Calculated properties

compound & symmetry & expt. & functional & remark & result \\
\hline
CsAlTe2 & Ama2 & - & EV93 & doubtful & hole mass (harmonic mean over directions) 1.567 m_e \\
NbLaCaBaO6 & Cm & - & PBEsol & doubtful & hole mass (harmonic mean over directions) 1.432 m_e \\
MgBa2As2 & Cmc21 & - & AK13 & - & hole mass (harmonic mean over directions) 0.680 m_e \\
Zn6S3Se2Te & P3m1 & - & r2SCAN & - & hole mass (harmonic mean over directions) 0.329 m_e \\
CdCs2O2 & I4/mmm & - & TM & - & hole mass (harmonic mean over directions) 1.980 m_e \\
ScSbGa2O6 & Pcc2 & - & HSEsol+SOC & doubtful & hole mass (harmonic mean over directions) 1.441 m_e \\
Mg4GeSe5 & I4/m & - & LDA & - & hole mass (harmonic mean over directions) 0.204 m_e \\
CuInSe2 & I-42m & CuInSe2 (chalcopyrite, I-42d): hole mass 0.72 m_e (Burstein-Moss shift) & r2SCAN+D4 & - & hole mass (harmonic mean over directions) 2.332 m_e \\
Sr2SF2 & I4/mmm & - & PBEsol & doubtful & hole mass (harmonic mean over directions) 1.026 m_e \\
Mg6Se4TeS & Cm & - & LDA & - & hole mass (harmonic mean over directions) 0.500 m_e \\
PtCa3O4 & I4/mmm & - & HSE06 & doubtful & hole mass (harmonic mean over directions) 1.817 m_e \\
lithium yttrium tetrafluoride & P4/mmm & - & LDA & - & hole mass (harmonic mean over directions) 2.248 m_e \\
AlLiC & F-43m & - & WC & - & hole mass (harmonic mean over directions) 0.419 m_e; shear modulus (Hill average) 134.2 GPa; Young's modulus (Hill average) 300.6 GPa; elastic constant C11 362.9 GPa; elastic constant C12 16.14 GPa \\
MoCdInF6 & P312 & - & mBEEF & - & hole mass (harmonic mean over directions) 3.197 m_e; largest spin moment on one atom 2.616 μB \\
AlZnAsS & R3m & - & WC & - & hole mass (harmonic mean over directions) 0.271 m_e; shear modulus (Hill average) 34.37 GPa; Young's modulus (Hill average) 88.72 GPa; elastic constant C11 123.7 GPa; elastic constant C12 46.74 GPa \\
BiCdMgK3O6 & C2 & - & r2SCAN+rVV10 & doubtful & hole mass (harmonic mean over directions) 2.089 m_e \\
WGaBiO6 & P312 & - & r2SCAN+D3(BJ) & - & hole mass (harmonic mean over directions) 0.570 m_e \\
Zn3BeSeTe3 & Pmm2 & - & r2SCAN+rVV10 & doubtful & hole mass (harmonic mean over directions) 0.427 m_e \\
ScTaO4 & C2/m & - & BEEF-vdW & - & hole mass (harmonic mean over directions) 7.542 m_e \\
AgAuZnCl4 & I-4 & - & r2SCAN & - & hole mass (harmonic mean over directions) 3.315 m_e; highest zone-centre vibration of the computed cell 279.6 cm⁻¹ \\
Ga4NAs2Sb & I-42m & - & r2SCAN & - & hole mass (harmonic mean over directions) 0.152 m_e \\
K2GeF2Cl4 & I4/mmm & - & LDA & doubtful & hole mass (harmonic mean over directions) 1.262 m_e \\
KRb3Mg4Bi4 & I4mm & - & PBEsol & doubtful & hole mass (harmonic mean over directions) 0.408 m_e \\
ZnLi2Br2Cl2 & Cmm2 & - & LDA & - & hole mass (harmonic mean over directions) 0.901 m_e; shear modulus (Hill average) 7.51 GPa; Young's modulus (Hill average) 20.15 GPa; highest zone-centre vibration of the computed cell 402.9 cm⁻¹; Poisson's ratio (Hill average) 0.341; longitudinal speed of sound in a polycrystal 3.103 km/s \\